First-principles data

With r2SCAN meta-GGA, we obtain for Tl2SiF6 (Fm-3m) a mass density of 6.08 g/cm^3, an energy relative to competing phases of -53 meV atom⁻¹ and an atomisation energy per atom of 4.44 eV atom⁻¹. In experiments on it, the density is 5.72 g/cm³. With DFT (PBE), we obtain for ZrPd2Si2 (zirconium palladium silicide) (I4/mmm) (no spin) a shear elastic modulus of 56 GPa and a Young's modulus of 151 GPa. Calculations on HfRh3 (Pm-3m) with DFT (PBE) yield a bulk modulus B0 of 220 GPa. With DFT (PBE), we obtain for perovskite-type EuRh3B a mass density of 10.28 g/cm^3, an energy relative to competing phases of 12 meV atom⁻¹, an atomisation energy per atom of 5.58 eV atom⁻¹ and a Fermi-level density of states of 2.04 per eV per atom.